Within r²SCAN+rVV10, Ba2Ge4Te3Se7 (Cc) is found to have a volume of 31.1 Å3/atom.